First-principles data

formula, space group, theory, calculated electronic band gap [eV]
Ru2TiMoSi4, Pm, SG4, 0.00